Computed values

ZnV2O2F8 (P-1); r2SCAN and r2SCAN+rVV10; maximum polar LO phonon wavenumber 1143 cm⁻¹
SbPO4 (antimony phosphate) (P2_1/m, No. 11); r2SCAN and r2SCAN+rVV10; maximum polar LO phonon wavenumber 1195 cm⁻¹
Sr6Te5Se (C2/m, No. 12); r2SCAN and r2SCAN+rVV10; maximum polar LO phonon wavenumber 174 cm⁻¹
γ-iron oxyhydroxide (Cmc2_1, No. 36); r2SCAN+U+rVV10 and HSE06; maximum polar LO phonon wavenumber 3286 cm⁻¹